DFT results

Calculations on monoclinic BeSnAsP (space group Cc, #9) with r²SCAN yield a 46 component of the elastic stiffness tensor in Voigt notation of 0.2 GPa.

With r²SCAN+U+rVV10 and HSE06, we obtain for monoclinic V6O5F19 (space group Cm, #8) a highest polar LO phonon frequency of 1086 cm⁻¹.